First-principles data

HSE predicts that trigonal Mo2CrInO8 (space group P-3m1) has an ε_inf of 3.80, an optical refractive index of 1.95, a birefringence magnitude of 0.131, a normal-incidence reflectivity from ε_∞ of 0.104 and an α_e of 23.1 Å³ per formula unit.